Computed values

formula	system	theory	remark	m$_e$* [m0]
W$_2$MoTe$_4$Se$_2$	atomically thin sheet	GGA-PBEsol	doubtful	0.50